DFT results

We ran r²SCAN+rVV10 on CuMgTeSe3O10 (P1) and found that its largest atomic moment is 0.65 μB, its magnetisation is 0.00 T and its lead of parallel spins over the best other order is -3 meV per magnetic atom.
We ran r2SCAN meta-GGA on Ti2BiO (Immm) (remark: the magnetic order is undecided) and found that its largest atomic moment is 0.54 μB, its magnetisation is 0.14 T, its size of the spin polarisation at Fermi level is 8 % and its lead of parallel spins over the best other order is 2 meV per magnetic atom.